Formula	Method	Result
AlP(110) covered by WSi2(001)	r2SCAN+rVV10	shortest distance across 2.29 Å; interface dipole -0.219 eV
Bi2Al4O9(010) covered by body-centered cubic W(110)	r2SCAN+rVV10	shortest distance across 1.79 Å; interface dipole 0.171 eV
Pm-3m ScPt(110) on P63/mmc AgCoO2(10-12)	r2SCAN+rVV10	shortest distance across 1.97 Å; interface dipole -0.528 eV
Ba2NF(0001) covered by PtIn2(111)	r2SCAN+rVV10	shortest distance across 2.27 Å; interface dipole 1.39 eV
NaN3(01-12) covered by Ru(0001)	r2SCAN+rVV10	shortest distance across 2.26 Å; interface dipole 2.15 eV
AlGaN2(010) [wurtzite (10-10)] covered by monoclinic MoTe2(001)	r2SCAN+rVV10	shortest distance across 3.07 Å; interface dipole -0.284 eV
SrO(100) covered by Al(100), lattice match 2	r2SCAN+rVV10	shortest distance across 1.80 Å; interface dipole 2.92 eV
BaSnO3(100) covered by V2AlC(0001)	r2SCAN+rVV10	shortest distance across 1.91 Å; interface dipole 1.48 eV
B6O(0001) covered by Rh(111)	r2SCAN+rVV10	shortest distance across 2.07 Å; interface dipole -0.238 eV
ScAl3N4(010) [wurtzite (11-20)] covered by TaN(11-20) [P-6m2], lattice match 2	r2SCAN+rVV10	shortest distance across 1.94 Å; interface dipole 1.54 eV
Si(100) covered by PdSe(001)	r2SCAN+rVV10	shortest distance across 2.33 Å; interface dipole 0.337 eV
Sb2Se3(100) covered by ScSe(100), lattice match 2	r2SCAN+rVV10	shortest distance across 2.59 Å; interface dipole -0.626 eV
NaF(100) covered by HfC(100), lattice match 2	r2SCAN+rVV10	shortest distance across 2.59 Å; interface dipole 1.56 eV
Sr4P2O(001) covered by AuSn(10-11)	r2SCAN+rVV10	shortest distance across 2.38 Å; interface dipole 1.97 eV
BAs(111)B covered by PdSi(011)	r2SCAN+rVV10	shortest distance across 2.08 Å; interface dipole -0.135 eV
LaN(100) covered by Ti3O(0001)	r2SCAN+rVV10	shortest distance across 1.92 Å; interface dipole 2.47 eV
Fm-3m Pd(111) on P6322 BaAl2O4(0001)	r2SCAN+rVV10	shortest distance across 2.12 Å; interface dipole 0.861 eV
Si(100) covered by CsH(100), lattice match 2	r2SCAN+rVV10	shortest distance across 3.49 Å; interface dipole -1.63 eV
Cu3NbSe4(110) covered by Nb2B3(010)	r2SCAN+rVV10	shortest distance across 2.20 Å; interface dipole -1.27 eV
SnSe(010) [Cmcm] covered by Ag(100)	r2SCAN+rVV10	shortest distance across 2.78 Å; interface dipole 0.349 eV
trigonal SiO2(10-10) covered by MoP(0001)	r2SCAN+rVV10	shortest distance across 1.96 Å
RbCl(110) covered by LaH2(110)	r2SCAN+rVV10	shortest distance across 2.83 Å; interface dipole 0.433 eV
trigonal GeO2(01-11) covered by BaS(100), lattice match 2	r2SCAN+rVV10	shortest distance across 1.73 Å
Si(111) covered by YCuS2(100), lattice match 4	r2SCAN+rVV10	shortest distance across 2.19 Å
Imm2 Cu2GeTe3(010) on Fm-3m MgSe(100)	r2SCAN+rVV10	shortest distance across 2.54 Å; interface dipole 0.324 eV
CaCO3(10-14) covered by Ru(10-10)	r2SCAN+rVV10	shortest distance across 2.18 Å; interface dipole 1.13 eV
Fm-3m TiN(100) on Pm-3m PbTiO3(100)	r2SCAN+rVV10	shortest distance across 1.93 Å; interface dipole -1.09 eV
AlP(110) covered by Ni3B(010)	r2SCAN+rVV10	shortest distance across 2.11 Å; interface dipole 0.113 eV
CaO(100) covered by body-centered cubic W(100)	r2SCAN+rVV10	shortest distance across 2.34 Å; interface dipole 3.72 eV
AlGaAs2(001) [zincblende (100)] covered by ScS(100)	r2SCAN+rVV10	shortest distance across 2.73 Å; interface dipole -1.39 eV
Mg3NF3(100) covered by In(110), lattice match 2	r2SCAN+rVV10	shortest distance across 2.45 Å; interface dipole 1.41 eV
In2O3(110) covered by ScAl3(110)	r2SCAN+rVV10	shortest distance across 1.73 Å; interface dipole -0.266 eV